{"compound": "fluorinated wurtzite ZnO(10-10), with 11.9 F per nm²", "system": "ligand transfer F* + SiHCl(CH3)2 → Cl* + SiHF(CH3)2, which hands Cl to a top Zn atom (originally bonded to 4 F and 1 O), 1.34 nm² cell", "method": "r2SCAN+rVV10", "remark": "the surface is metastable, as it has a lower form", "length of the new Cl-Zn bond in the product [Å]": 2.29}
{"compound": "ZnF2(110)", "system": "ligand transfer F* + TiCl4 → Cl* + TiFCl3, which hands Cl to a top Zn atom (originally bonded to 5 F), 1.65 nm² cell", "method": "r2SCAN+rVV10", "length of the new Cl-Zn bond in the product [Å]": 2.29}